DFT results

## AgSn2Sb3 (silver tin antimonide) (Cc, no. 9), (22-1) slab
r2SCAN+rVV10 results
specific surface energy: 0.6 J/m²

## L21 ScCu2Al, (331) slab
r²SCAN results
specific surface energy: 1.7 J/m²

## ScRh4Si2 (scandium rhodium silicide) (Pnma, no. 62), (101) slab
r²SCAN results
specific surface energy: 2.2 J/m²

## ZrTiC2 (zirconium titanium carbide) (R-3m, no. 166), (10-14) slab
GGA-PBEsol results
specific surface energy: 1.8 J/m²

## Fe8Co intermetallic (I4/mmm, no. 139), (001) slab
r²SCAN results
specific surface energy: 2.5 J/m²

## Cu2SiSe3 (Cc), (110) surface
r²SCAN results
specific surface energy: 0.4 J/m²

## Li3WO4 (lithium tungsten oxide) (P2/c, no. 13), (10-1) slab
r²SCAN results
specific surface energy: 0.3 J/m²

## Sb2TeS5 (P21/m, no. 11), (001) slab
r2SCAN+rVV10 results
specific surface energy: 0.2 J/m²

## La17YSc6O36 (lanthanum yttrium scandium oxide) (P1, no. 1), (001) slab
r²SCAN results
remark: may be polar
specific surface energy: 1.2 J/m²

## Ruddlesden-Popper Ba2ZrO4 (I4/mmm, no. 139), (001) slab
r²SCAN results
specific surface energy: 0.6 J/m²

## Ca2Sn3O8 (calcium tin oxide) (R-3m, no. 166), (0001) slab
r²SCAN results
specific surface energy: 0.9 J/m²

## SrIrGa3 (I4mm), (001) surface
r²SCAN results
specific surface energy: 0.9 J/m²

## Er2Ni12Ge7 (P-6), (10-10) surface, no spin
r²SCAN results
specific surface energy: 1.5 J/m²

## Zr4TaAl3 intermetallic (I4/mcm, no. 140), (411) slab
GGA-PBEsol results
specific surface energy: 2.0 J/m²

## Na2Pb2S3 (C2/m), (11-1) surface
r2SCAN+rVV10 results
specific surface energy: 0.4 J/m²

## D019 Zr3Al, (0001) slab
r²SCAN results
specific surface energy: 1.8 J/m²